We ran rev-vdW-DF2 on Si2H6 adsorbed on Si-terminated TaSi2(10-12) precovered with 7.9 CH3 per nm² (1.53 nm² cell) (remark: this method missed its lab check on clean surfaces; the surface itself rearranges; an adsorbed state may be short-lived; it may split as it lands; an adsorbate has partly split; the layer has a lower arrangement that the search missed; it binds differently on the clean surface) and found that its change in adsorption energy from the clean surface (positive if weaker) is 1.12 eV.
When Rh(CH2CHCH2)2 on Rh(111) with 3.8 preadsorbed N atoms per nm² (supercell area of 1.57 nm²) is calculated with optB88-vdW//rev-vdW-DF2 (remark: the same calculation in rev-vdW-DF2 missed its lab check on clean surfaces; the clean surface was searched harder than the layer; the clean surface's cell may differ in width), the change in adsorption energy from the clean surface (positive if weaker) is 0.19 eV.
When Al(CH3)2 adsorbed on Al-terminated γ-TiAl(110) precovered with 4.4 N(CH3)2 per nm² (supercell area of 1.37 nm²) is calculated with optB88-vdW//rev-vdW-DF2 (remark: the same calculation in rev-vdW-DF2 missed its lab check on clean surfaces; the layer rearranges into a higher form than its reference, and a lower one may exist; an adsorbed state may be short-lived), the change in adsorption energy from the clean surface (positive if weaker) is 0.22 eV.
We ran optB88-vdW//rev-vdW-DF2 on Al(CH3)3* on Al–Sc-terminated Al3Sc(111) with 3.0 preadsorbed Cp groups per nm² (supercell area of 2.03 nm²) (remark: the same calculation in rev-vdW-DF2 missed its lab check on clean surfaces; the surface itself rearranges; may include a further rebuilding of the surface; the clean surface's cell may differ in width; it binds differently on the clean surface) and found that its change in adsorption energy from the clean surface (positive if weaker) is 0.41 eV.
We ran optB88-vdW//rev-vdW-DF2 on CH3 adsorbed on Mo(110) precovered with 2.3 (EtCp) per nm² (1.75 nm² cell) (remark: the same calculation in rev-vdW-DF2 missed its lab check on clean surfaces; the clean surface's cell may differ in width) and found that its change in adsorption energy from the clean surface (positive if weaker) is 0.17 eV.
We ran r²SCAN+rVV10//rev-vdW-DF2 on atomic I adsorbed on Ni/Si-terminated NiSi(111) precovered with 1.9 (EtCp) per nm² (supercell area of 1.54 nm²) (remark: the same calculation in rev-vdW-DF2 missed its lab check on clean surfaces; the clean surface's cell may differ in width) and found that its change in adsorption energy from the clean surface (positive if weaker) is -0.09 eV.
We ran RPBE//rev-vdW-DF2 on WO2Cl2 on the Si-terminated tetragonal WSi2(112) surface at an initial H coverage of 7.2 atoms/nm² (supercell area of 1.24 nm²) (remark: the same calculation in rev-vdW-DF2 missed its lab check on clean surfaces; the layer rearranges into a higher form than its reference, and a lower one may exist; it may split as it lands) and found that its change in adsorption energy from the clean surface (positive if weaker) is 0.44 eV.
When atomic I adsorbed on Ir(111) precovered with 1.9 (MeCp) per nm² (1.61 nm² cell) is calculated with optB88-vdW//rev-vdW-DF2 (remark: the same calculation in rev-vdW-DF2 missed its lab check on clean surfaces; the clean surface's cell may differ in width), the change in adsorption energy from the clean surface (positive if weaker) is 0.15 eV.
We ran r²SCAN+rVV10//rev-vdW-DF2 on AlI3 adsorbed on Al/Ni-terminated NiAl(110) precovered with 2.4 dmap per nm² (1.64 nm² cell, dmap: 1-dimethylamino-2-propoxide) (remark: the same calculation in rev-vdW-DF2 missed its lab check on clean surfaces; it may split as it lands; the layer has a lower arrangement that the search missed; the clean surface's cell may differ in width) and found that its change in adsorption energy from the clean surface (positive if weaker) is 0.39 eV.
We ran RPBE//rev-vdW-DF2 on the I adatom on Ru(0001) with 1.9 1,3-cyclohexadiene molecules per nm² preadsorbed (1.59 nm² cell, chd: 1,3-cyclohexadiene) (remark: the same calculation in rev-vdW-DF2 missed its lab check on clean surfaces; the clean surface's cell may differ in width) and found that its change in adsorption energy from the clean surface (positive if weaker) is 0.25 eV.
When N(CH3)2-precovered (3.6 nm⁻²), Al-terminated Al3Ti(110) with adsorbed Al(CH3)2Cl (supercell area of 1.4 nm²) is calculated with RPBE//rev-vdW-DF2 (remark: the same calculation in rev-vdW-DF2 missed its lab check on clean surfaces; an adsorbed state may be short-lived; an adsorbate has partly split; it binds differently on the clean surface), the change in adsorption energy from the clean surface (positive if weaker) is 0.44 eV.
When SiH2Cl2 adsorbed at 5.7 Cl nm⁻² precoverage on the Ni-terminated δ-Ni2Si(100) surface (axes b<a<c) (supercell area of 1.05 nm²) is calculated with rev-vdW-DF2 (remark: this method missed its lab check on clean surfaces; the layer rearranges into a higher form than its reference, and a lower one may exist; it may split as it lands), the change in adsorption energy from the clean surface (positive if weaker) is 0.56 eV.